Ti5VC4 in #164
functional: LAK
remark: doubtful: it includes the strain energy of another functional's geometry
ΔEf: -0.67 eV atom⁻¹